Simulation summary

[GGA-PBEsol] GaSnSb (space group P-3m1), +1.5% uniaxial strain along [1-100]: lowest ω_opt(Γ) (< 0 if imaginary) = 28.92 cm-1
[MACE-MPA-0 (machine-learned potential)] monoclinic ordered Cs0.25Rb0.25K0.5CdAs (space group C2/m), uniaxially strained by +2.4% along [001], zero transverse strain: lowest ω_opt(Γ) (< 0 if imaginary) = 34.32 cm-1
[HSE] TaNi6Sn (space group P4/mmm): lowest ω_opt(Γ) (< 0 if imaginary) = 114.4 cm-1
[PET-MAD-S 1.6 (machine-learned potential)] tetragonal Ti2Ge (space group I4/mcm): lowest ω_opt(Γ) (< 0 if imaginary) = 91.41 cm-1
[HSE] monoclinic Cs2KCo3Se6 (space group C2/m): lowest ω_opt(Γ) (< 0 if imaginary) = 49.96 cm-1
[r²SCAN] trigonal Na2LiRhH6 (space group P-3m1), +0.8% biaxial strain parallel to (0001): lowest ω_opt(Γ) (< 0 if imaginary) = 131.0 cm-1
[PET-OMat-S (machine-learned potential)] orthorhombic Pt2Pd2Mg (space group Immm), at the lattice parameters of Pt2Pd2Zn: lowest ω_opt(Γ) (< 0 if imaginary) = 65.91 cm-1
[HSE06+D3] monoclinic GaBrI2 (space group C2/m), under 4.5 GPa pressure: lowest ω_opt(Γ) (< 0 if imaginary) = 25.04 cm-1
[GGA-PBEsol] LiO (space group P-62m): lowest ω_opt(Γ) (< 0 if imaginary) = 110.0 cm-1, average lattice thermal conductivity at 300 K = 7.074 W m-1 K-1, in-plane (⊥ c) lattice thermal conductivity at 300 K = 6.239 W m-1 K-1, c-axis lattice thermal conductivity at 300 K = 8.744 W m-1 K-1, Tr(κL)/3 at 300 K with zero isotopic mass variance = 7.103 W m-1 K-1
[GGA-PBEsol] orthorhombic NaAgSe (space group Cmme): lowest ω_opt(Γ) (< 0 if imaginary) = 39.55 cm-1
[GGA-PBEsol] tetragonal Ca4GaSn (space group P4/mmm): lowest ω_opt(Γ) (< 0 if imaginary) = 74.56 cm-1
[r²SCAN] tetragonal MgSe (space group P42/mnm): lowest ω_opt(Γ) (< 0 if imaginary) = 27.15 cm-1, mean clamped-ion dielectric constant = 4.070, orientationally averaged refractive index in the long-wavelength limit = 2.018, refractive index difference ne − no = -0.003; vs expt.: MgSe (phase not stated): refractive index = 2.42 (at 589 nm); MgSe (rock-salt, Fm-3m): electronic permittivity = 5.95
[BLYP] tetragonal Rb2SeBr4 (space group I4/mmm), +2% biaxial strain parallel to (110): lowest ω_opt(Γ) (< 0 if imaginary) = 28.13 cm-1, mean clamped-ion dielectric constant = 2.960, orientationally averaged refractive index in the long-wavelength limit = 1.720
[HSE] trigonal LaInGa (space group P3m1): lowest ω_opt(Γ) (< 0 if imaginary) = 48.05 cm-1
[MACE-MPA-0 (machine-learned potential)] rhombohedral Ti7NbC4 (space group R3m): lowest ω_opt(Γ) (< 0 if imaginary) = 171.4 cm-1
[PET-OMat-S (machine-learned potential)] trigonal Co2AlGe2 (space group P-3m1), +1% biaxial strain parallel to (0001): lowest ω_opt(Γ) (< 0 if imaginary) = 135.7 cm-1
[HSE] orthorhombic LiGaSSe (space group I212121), under biaxial strain of -3% in the (010) plane, other dimensions fixed: lowest ω_opt(Γ) (< 0 if imaginary) = 89.05 cm-1
[SOGGA] CaLiScIn (space group F-43m), on the lattice of CaMgScIn: lowest ω_opt(Γ) (< 0 if imaginary) = 127.4 cm-1
[GGA-PBEsol] hexagonal CaZnOS (space group P63mc), uniaxial strain ε = -1.5% along [11-20]: lowest ω_opt(Γ) (< 0 if imaginary) = 67.67 cm-1, mean clamped-ion dielectric constant = 4.936, orientationally averaged refractive index in the long-wavelength limit = 2.222
[GGA-PBEsol] Ba2LaTaO6 (space group R-3): lowest ω_opt(Γ) (< 0 if imaginary) = 31.66 cm-1
[rVV10] monoclinic Te4Bi3AsSe2 (space group Cm): lowest ω_opt(Γ) (< 0 if imaginary) = 34.52 cm-1
[PET-OMat-S (machine-learned potential)] rhombohedral InGa4Al2P7 (space group R3m): lowest ω_opt(Γ) (< 0 if imaginary) = 41.37 cm-1, average lattice thermal conductivity at 300 K = 30.03 W m-1 K-1, in-plane (⊥ c) lattice thermal conductivity at 300 K = 34.80 W m-1 K-1, c-axis lattice thermal conductivity at 300 K = 20.49 W m-1 K-1, Tr(κL)/3 at 300 K with zero isotopic mass variance = 30.74 W m-1 K-1
[GGA-PBEsol] monoclinic ordered Sc0.5In0.25Al0.25N (space group Cm): lowest ω_opt(Γ) (< 0 if imaginary) = 149.1 cm-1
[GGA-PBEsol] Mg2VTaN4 (space group P2/m): lowest ω_opt(Γ) (< 0 if imaginary) = 137.9 cm-1
[SG4] wurtzite ZnS: lowest ω_opt(Γ) (< 0 if imaginary) = 65.50 cm-1, mean clamped-ion dielectric constant = 5.954, orientationally averaged refractive index in the long-wavelength limit = 2.440, refractive index difference ne − no = 0.026; vs expt.: ZnS (cubic, F-43m): refractive index = 2.35 (at 633 nm, bulk, mean index); ZnS (phase not stated): electronic permittivity = 5.13; ZnS (wurtzite, P63mc): size of the birefringence = 0.004 (single crystal, at 1400 nm)
[GGA-PBEsol] tetragonal HfTaIn4 (space group P4/mmm), +1% biaxial strain parallel to (001): lowest ω_opt(Γ) (< 0 if imaginary) = 61.95 cm-1
[optB88-vdW] BaAg2SnS4 (space group I222): lowest ω_opt(Γ) (< 0 if imaginary) = 47.33 cm-1
[vdW-DF3-opt1] NiAs-type NbS, -3% biaxial strain parallel to (10-10): lowest ω_opt(Γ) (< 0 if imaginary) = 158.1 cm-1
[GGA-PBEsol] orthorhombic ordered BaSn0.5Ge0.5 (space group Amm2), +2.25% biaxial strain parallel to (001): lowest ω_opt(Γ) (< 0 if imaginary) = 61.48 cm-1
[GGA-PBEsol] hexagonal CdN2 (space group P6/mmm): lowest ω_opt(Γ) (< 0 if imaginary) = 43.41 cm-1
[GGA-PBEsol] monoclinic ordered Ba0.75Sr0.25C2 (space group C2): lowest ω_opt(Γ) (< 0 if imaginary) = 47.86 cm-1
[B3LYP] KCoO2 (space group P4/nmm) (remark: not the ground state): lowest ω_opt(Γ) (< 0 if imaginary) = 104.0 cm-1